Simulation summary

HISS predicts that In vacancy with 2 added H atoms near the amorphous HfO2/amorphous In2O3 interface (3.0 Å deep in a-In2O3, measured from interface 1) (remark: one site in one model; one charge is only metastable; the glass itself may hold the carrier; includes a wider rearrangement of the stack; the same calculation in HSE06 missed its lab check) has a transition level above valence band of amorphous In2O3 (+1/0) of 3.42 eV.